Computed values

Within ωB97M-V/SMD//B3LYP-D4 with no outer waters and a literature proton hydration energy, the formation of [MoO3(O2)]²⁻(aq) and H⁺(aq) from [MoO2(O2)(OH)]⁻(aq) (ligand, in any protonation state: peroxide) (remark: this method missed its lab check; the method's mean absolute error on like measurements is 4.1 log units) is found to have an ionisation constant pKa at 25 °C of 11.0 and a standard Gibbs free energy of reaction at 25 °C of 62.5 kJ/mol.
[In(C2H6O7P2)(H2O)4]⁺(aq) = [In(C2H6O7P2)(OH)(H2O)3](aq) + H⁺(aq) (ligand, in any protonation state: 1-hydroxyethane-1,1-diphosphonate) was studied in ωB97M-V/C-PCM//B3LYP-D4 with no outer waters and a literature proton hydration energy (remark: the same calculation in ωB97M-V/SMD missed its lab check), where its ionisation constant pKa at 25 °C equals -0.8.
Within r2SCAN-D4/SMD//B3LYP-D4 with no outer waters and a literature proton hydration energy, the loss of H⁺ from C6H6O2 to give C6H5O2⁻ in water (ligand, in any protonation state: catecholate) (remark: the same calculation in ωB97M-V/SMD missed its lab check; the method's mean absolute error on like measurements is 3.4 log units) is found to have an ionisation constant pKa at 25 °C of 11.8.
the aqueous equilibrium [Zn(C3H3O4)(H2O)5]⁺ ⇌ [Zn(C3H2O4)(H2O)4] + H2O + H⁺ (ligand, in any protonation state: malonate) was studied in LC-ωPBE-D3(BJ)/SMD//B3LYP-D4 with no outer waters and a literature proton hydration energy (remark: the same calculation in ωB97M-V/SMD missed its lab check; the method's mean absolute error on like measurements is 4.1 log units), where its ionisation constant pKa at 25 °C equals 1.1.
Within ωB97M-V/SMD//B3LYP-D4 with 12 explicit outer waters, the formation of [TeO2F4]²⁻(aq) and H⁺(aq) from [TeOF4(OH)]⁻(aq) (remark: this method missed its lab check; the method's mean absolute error on like measurements is 1.6 log units) is found to have an ionisation constant pKa at 25 °C of 4.8 and a standard Gibbs free energy of reaction at 25 °C of 27.1 kJ/mol.
the loss of H⁺ from the C3H5N2⁺ cation to give neutral C3H4N2 in water (ligand, in any protonation state: pyrazole) was studied in ωB97M-V/SMD//B3LYP-D4 with 12 explicit outer waters plus a DLPNO-CCSD(T) correction found without them (remark: the method's mean absolute error on like measurements is 1.0 log units; a structure keeps a stray imaginary mode), where its ionisation constant pKa at 25 °C equals 1.9.
the formation of [Fe(OH)4]²⁻(aq) and H⁺(aq) from [Fe(OH)3(H2O)]⁻(aq) was studied in ωB97M-V/SMD//B3LYP-D4 with no outer waters and a literature proton hydration energy (remark: this method missed its lab check; the method's mean absolute error on like measurements is 4.1 log units), where its ionisation constant pKa at 25 °C equals 16.1 and its standard Gibbs free energy of reaction at 25 °C equals 91.8 kJ/mol.
the solution-phase equilibrium [Ca(H2O)8]²⁺ ⇌ [Ca(OH)(H2O)6]⁺ + H⁺ + H2O (solvent: water) was studied in ωB97M-V/SMD//B3LYP-D4 with 12 explicit outer waters (remark: this method missed its lab check; the method's mean absolute error on like measurements is 1.6 log units), where its ionisation constant pKa at 25 °C equals 10.7 and its standard Gibbs free energy of reaction at 25 °C equals 60.8 kJ/mol.